At the HSE06 on r²SCAN geometries level, an In atom (with a share of the trapped electrons; neighbours O at 2.13, 2.14 and 2.24 Å; nearest metal In at 2.78 Å; 1.3 Å from the defect) at an O vacancy with one H 2.3 Å away (charge -1; as H on metal; the missing O was bonded to 3 In; the metals nearest to the vacant site are In at 1.3 Å, In at 2.0 Å, In at 2.5 Å, In at 3.7 Å and In at 3.8 Å) in indium gallium oxide (amorphous, 3 In per 1 Ga) (remark: such values missed their lab check, which had only other elements; a learned potential made the glass; the structure isn't a minimum in HSE06; it may ionize in a larger cell; metals trap two of the electrons, and in HSE06 such forms are almost never as stable as charge +1) shows a quadrupole coupling constant C_Q of ¹¹⁵In of 275 MHz and a quadrupolar asymmetry parameter η$_Q$ of 0.65.
At the r²SCAN+rVV10 level, the reaction O-Ni(acac)* + H2 → O-NiH* + Hacac (co-reactant's ligand exchange; following O-H* + Ni(acac)2 → O-Ni(acac)* + Hacac; the grafted Ni is bonded to one O and one OH of the surface) on hydroxylated α-cristobalite SiO$_2$(101) with 4.9 single silanols per nm² (1.63 nm² cell) shows a TS distance between the H and O atoms that become bonded of 1.13 angstrom, a TS distance between the Ni and H atoms that become bonded of 1.59 angstrom, a R(H-H) in the transition-state geometry, bond broken of 1.16 angstrom, a TS bond length of the shorter of the two Ni–O bonds that are cleaved of 1.93 angstrom, a TS bond length of the longer of the two Ni–O bonds that are cleaved of 2.60 angstrom and a minimum possible magnitude of the imaginary frequency at the saddle point of 150 cm⁻¹.
According to r²SCAN on r²SCAN+rVV10 geometries, a C atom (bonded to O and 2 C, and to O of the surface) of intact adsorbed hexafluoroacetylacetone (enol) on hydroxylated monoclinic HfO2(001), with 7.6 bridging OH per nm² (coverage 0.95 per nm²) (remark: at best metastable, as a reacted form is lower) has a net Bader charge of the carbon atom in the ground state of 1.12 e, a Q$_{Bader}$ of C (final state, incl. core-hole charge) of 0.00 e and a Bader electrons gained by the adsorbate upon core-hole creation (overestimates the charge transfer) of 0.61.
At the r²SCAN+rVV10 with HSE06 band edges level, Nb on Bi's site in BiSbTe3 (P2/m) (an ordered alloy) (remark: a charge may not be stable; a further charge may be stable; this method missed its lab check) shows a most positive thermodynamically stable charge state of 2 e and a lowest stable defect charge state of -1 e.
According to RPBE on rescaled rev-vdW-DF2 geometries, the Sc-terminated ScSi(010) slab with In substituted at one Sc site 4.8 Å below the surface (axes c < a < b) (remark: the same calculation in rev-vdW-DF2 missed its lab check on pure metals) has an In-on-Sc defect formation energy E$_f$ (chemical potentials: gas-phase InH$_3$ − 3/2 H$_2$ for In, elemental solid for Sc) of 1.06 eV.
According to rev-vdW-DF2 with HSE06 band edges, iodine at the arsenic position in Al$_8$SbAs$_7$ (F$\bar{4}$3m) (an ordered alloy, on the 4b site with 4 Al neighbours at a mean 2.48 Å, with the pure elements as reservoirs) (remark: not converged with the cell's size; not checked against measurements) has a formation energy with the Fermi level at midgap of 1.88 eV and a favoured charge state with the Fermi energy at the middle of the band gap of 2 e.
According to BEEF-vdW on rev-vdW-DF2 geometries, an ordered monolayer of the phosphonic acid C4H11O3P (R-PO(OH)2 → RPO3H* + ½ H2, R = butyl) on (110) face of bare copper (3.72 molecules per nm², 1 per cell) (remark: not checked against measurements) has a substrate workfunction (WF) before SAM deposition of 4.66 eV.
According to r²SCAN molecular dynamics, the recoil ejection of Al(NH3) from the surface of AlN(0001) with NH$_2$ on three in four of the top Al atoms and NH$_3$ on the rest (kick along the outward normal to the group Al(NH3) as a whole, which has 3 Al-N bonds to the surface and whose Al lies 2.54 Å below the highest atom, 1.00 nm² cell at 0 K, one trajectory after a recoil of 23.66 eV) has a potential energy gained by the system at time 44.68 fs of 12.28 eV, a potential energy gained by the system at time 52.27 fs of 11.94 eV, a potential energy gained by the system at time 60.22 fs of 12.16 eV, a potential energy gained by the system at time 88.57 fs of 14.68 eV and a potential energy gained by the system at time 105.07 fs of 14.38 eV.